Simulation summary

cubic ZnS, Ge_Zn defect by r²SCAN -> Bader charge of the Ge atom (defect charge +2) 1.46 e, Bader charge of the Ge atom (defect charge +1) 1.08 e, Bader charge of the Ge atom (defect charge 0) 0.89 e